[r²SCAN] MgPt6Sn (P4/mmm): density of states within about 0.4 eV of the Fermi energy = 0.593 states/eV per atom